- Si dangling-bond site (neighbours: two C, one O) near the SiO2-on-3C-SiC(001) interface, 0.8 Å into the 3C-SiC from interface 1: HISS (remark: one site in one model; shallow levels aren't counted) stable charge with the Fermi level at the VBM of 3C-SiC 1 e, stable charge with the Fermi level at the CBM of 3C-SiC 0.00 e
- wurtzite GaN (space group P63mc), Li on Ga's site next to interstitial F, net spin 1 μB at charge 0 and 0 μB at charge -1: HSE06 (remark: the same atoms are lower as another defect; such values missed their lab check) structural relaxation energy of the q = 0 state from the atomic positions of the q = -1 state 0.66 eV, Huang–Rhys factor for lattice relaxation after the charge-state change -1 → 0, evaluated in charge state 0 17, effective vibrational quantum ħΩ at charge 0 along the generalized coordinate Q between charge states 0 and -1 33 meV, structural relaxation energy of the q = -1 state from the atomic positions of the q = 0 state 0.79 eV, Huang–Rhys factor for lattice relaxation after the charge-state change 0 → -1, evaluated in charge state -1 18, effective vibrational quantum ħΩ at charge -1 along the generalized coordinate Q between charge states 0 and -1 39 meV